First-principles data

Crystal	Space group	System	Method	Remark	Result
GaAlBi2	P3m1	(11-20) surface, 6.7 Å film	SevenNet-l3i5 (machine-learned potential)	-	surface energy 0.26 J m⁻²
SnSSe	Pm	sheet, 1 layer	PBE+D3(BJ)	-	average nearest-neighbor distance 2.631 Å; thickness between the outermost atoms 3.261 Å; a 3.742 Å; b lattice parameter 6.464 Å
CoTi(110)	No. 221	film thickness 8.3 Å	PBEsol	doubtful	surface energy 1.98 J m⁻²
Sb₂SSeTe	-	two-dimensional (2D) nanosheet	revPBE	doubtful	E_vac − E_VBM 5.02 eV
MoAl₅(101̄0)	No. 182	film thickness 8.5 Å	r2SCAN	-	WF 4.15 eV
Al6P5As	P3m1	neutral P vacancy (site 2 of 5), 36-atom cell	PBEsol	doubtful: the moment doesn't fit the electron count, so bands are partly filled on this k-mesh	net spin magnetisation per cell 0.876 μ_B; maximum site-projected spin moment 0.050 μ_B
NbMo₃CN₃	No. 156	neutral Nb-on-Mo antisite defect (site 1 of 3), 32-atom host supercell	LDA	doubtful: the average over energy may be far from the value at the Fermi level itself, and can even change the other way	density of electronic states g(E) within roughly 0.4 eV on either side of the Fermi level 0.348 states/eV per atom
Cd4S2SeTe	P3m1	-	PBEsol	-	a 4.266 Å; lattice parameter c 14.02 Å